Simulation summary

Within HSE06, Pd12Ag3Sb (P4/mmm) is found to have a calculated band gap of 0.00 eV.
SnBeF4 (P21/m, monoclinic) was studied in HSE06, where its calculated band gap equals 5.64 eV.